{"formula": "niningerite (magnesium monosulfide)", "case": "gap: G0W0, wavelength: 589, thickness: 500", "xc": "r2SCAN with independent particles and G0W0's gap, at 589 nm", "refractive index at 589 nm, if that lies below the direct gap": 2.21, "birefringence at 589 nm, if that lies below the direct gap": 0.000}
{"formula": "CdIn2S4", "sg": "Fd-3m", "xc": "r2SCAN's bands fitted to HSE06's (with spin-orbit coupling)", "band gap of the bands used, in HSE06 with spin-orbit coupling [eV]": 2.29}
{"formula": "CuMgVO4", "sg": "Cmcm", "xc": "HSE06 hybrid DFT", "calculated band gap [eV]": 2.6}
{"formula": "β-diarsenic tritelluride", "xc": "HSE06 hybrid DFT", "calculated least direct gap [eV]": 0.57, "observed": "As2Te3 (C2/m): band gap = 1.0 eV (298 K)"}
{"formula": "ordered ZnTe0.8S0.2 (152) surface", "sg": "Imm2", "xc": "r2SCAN+rVV10", "surface energy [J/m²]": 0.5}
{"formula": "popovite (Cu5O2(AsO4)2)", "case": "temperature: 300, grain: 20, mass of: As, mass: 50.9", "xc": "Boltzmann equation in r2SCAN+U, with As's mass set to 50.9", "mean width of the phonons, as a share of their frequency, at 300 K by the Boltzmann equation in r2SCAN+U, with one element's mass changed [%]": 3.95, "share of the lattice thermal conductivity that is tunnelling between modes at 300 K by the Boltzmann equation in r2SCAN+U, with one element's mass changed [%]": 17.30, "share of the heat-carrying phonons' scattering that is by four-phonon collisions at 300 K by the Boltzmann equation in r2SCAN+U, with one element's mass changed [%]": 21.8, "free path beyond which half of the heat is carried at 300 K by the Boltzmann equation in r2SCAN+U, with one element's mass changed [nm]": 27.6}
{"formula": "Al2BiAs", "sg": "I-42d", "case": "temperature: 300, mass of: Bi, mass: 121.8", "xc": "Boltzmann equation in r2SCAN+rVV10, with Bi's mass set to 121.8", "mean lattice thermal conductivity at 300 K by the Boltzmann equation in r2SCAN, with one element's mass changed [W/(m K)]": 27.84, "lattice thermal conductivity in its best direction at 300 K by the Boltzmann equation in r2SCAN, with one element's mass changed [W/(m K)]": 29.11, "lattice thermal conductivity in its worst direction at 300 K by the Boltzmann equation in r2SCAN, with one element's mass changed [W/(m K)]": 25.30, "ratio of the best direction's lattice thermal conductivity to the worst's at 300 K by the Boltzmann equation in r2SCAN, with one element's mass changed": 1.15, "mean lattice thermal conductivity with one isotope of each element at 300 K by the Boltzmann equation in r2SCAN, with one element's mass changed [W/(m K)]": 27.84, "mean width of the phonons, as a share of their frequency, at 300 K by the Boltzmann equation in r2SCAN, with one element's mass changed [%]": 0.32}
{"formula": "CaGeN (22-1) surface", "sg": "C2/m", "xc": "r2SCAN meta-GGA", "surface energy [J/m²]": 0.5}